Calculated properties

crystal & symmetry & system & functional & remark & result \\
\hline
strontium magnesium silicide (Sr$_{2}$Mg$_{5}$Si$_{3}$) & Cmm2, orthorhombic & - & PBEsol & - & mean density of states in a window of roughly ±0.4 eV centred on E$_{F}$ 0.305 states/eV per atom \\
intermetallic ZrAg$_{5}$ & C2/m, monoclinic & $\mathrm{Cu_{Ag}}$ center (next to 12 Ag), 1 in 30 & PBEsol & - & mean density of states in a window of roughly ±0.4 eV centred on E$_{F}$ 0.440 states/eV per atom \\
CrGeO4 & I41md & - & MS1 & - & mean density of states in a window of roughly ±0.4 eV centred on E$_{F}$ 0.135 states/eV per atom; spin polarisation in the vicinity of the Fermi level 93.55 %; highest spin moment of any atom 2.087 Bohr magnetons \\
strontium calcium antimonide (Sr$_{3}$Ca$_{2}$Sb$_{3}$) & P6$_{3}$/mcm, hexagonal & $\mathrm{Ba_{Ca}}$ center, 1 in 8 & sX-LDA & - & mean density of states in a window of roughly ±0.4 eV centred on E$_{F}$ 0.300 states/eV per atom \\
gold gallium selenide (AuGa$_{2}$Se$_{4}$) & P-42m, tetragonal & $\mathrm{V_{Se}}^{×}$ center, 28-atom cell & PBEsol & - & mean density of states in a window of roughly ±0.4 eV centred on E$_{F}$ 0.336 states/eV per atom \\
intermetallic ZrNbZn$_{6}$ & P4/mmm, tetragonal & - & BEEF-vdW & - & mean density of states in a window of roughly ±0.4 eV centred on E$_{F}$ 0.562 states/eV per atom \\
rubidium oxide (RbO$_{8}$) & P4/mmm, tetragonal & $\mathrm{V_{Rb}}^{×}$ center, 36-atom cell & rVV10 & - & mean density of states in a window of roughly ±0.4 eV centred on E$_{F}$ 0.404 states/eV per atom \\
Ti$_{5}$Mo$_{3}$C$_{2}$N$_{2}$ & C2, monoclinic & - & LDA & - & mean density of states in a window of roughly ±0.4 eV centred on E$_{F}$ 0.649 states/eV per atom \\
L21 NbCo$_{2}$Al & - & $\mathrm{Mg_{Co}}$ center, 25% Mg & MS-B86bl & - & mean density of states in a window of roughly ±0.4 eV centred on E$_{F}$ 0.374 states/eV per atom; spin polarisation in the vicinity of the Fermi level 56.08 %; total spin magnetic moment of the cell 2.984 Bohr magnetons; highest spin moment of any atom 1.394 Bohr magnetons \\
intermetallic Y$_{7}$Pt$_{3}$ & P6$_{3}$mc, hexagonal & - & HSE06 & - & mean density of states in a window of roughly ±0.4 eV centred on E$_{F}$ 1.167 states/eV per atom \\
Hf$_{2}$CN & R3m, rhombohedral & $\mathrm{V_{Hf}}^{×}$ center (next to 3 C and 1 N), 28-atom cell & optB88-vdW & - & mean density of states in a window of roughly ±0.4 eV centred on E$_{F}$ 0.247 states/eV per atom \\
Ru2Co5Ni3 & P3m1 & - & HSEsol & - & mean density of states in a window of roughly ±0.4 eV centred on E$_{F}$ 0.453 states/eV per atom; spin polarisation in the vicinity of the Fermi level -32.08 %; highest spin moment of any atom 2.154 Bohr magnetons \\
intermetallic Li$_{3}$MgAl$_{4}$ & P-4m2, tetragonal & - & PBEsol & doubtful: it relaxed to a cell whose proportions differ from the given one's by over 8% & mean density of states in a window of roughly ±0.4 eV centred on E$_{F}$ 0.357 states/eV per atom \\
intermetallic Ti$_{2}$TaNbAl$_{12}$ & P4/mmm, tetragonal & $\mathrm{Hg_{Al}}$ center (next to 8 Al and 4 Nb), 2.08% Hg & r2SCAN & - & mean density of states in a window of roughly ±0.4 eV centred on E$_{F}$ 0.309 states/eV per atom \\
MoWCoNi$_{2}$Si$_{4}$ & Cm, monoclinic & - & optB88-vdW & - & mean density of states in a window of roughly ±0.4 eV centred on E$_{F}$ 0.515 states/eV per atom \\
intermetallic MnFe$_{2}$PtCo$_{2}$ & P2/m, monoclinic & - & r2SCAN & - & mean density of states in a window of roughly ±0.4 eV centred on E$_{F}$ 0.522 states/eV per atom; spin polarisation in the vicinity of the Fermi level -46.23 %; highest spin moment of any atom 3.797 Bohr magnetons \\